| Crystal | Space group | Theory | Remark | Energy relative to the composition-weighted average of ZrS3 and ZrTe3 in their P21/m forms [meV/atom] |
|---|---|---|---|---|
| ZrTeS2 | Pm, no. 6 | rMS-RPBEl | doubtful: it includes the strain energy of another functional's geometry | 86.81 |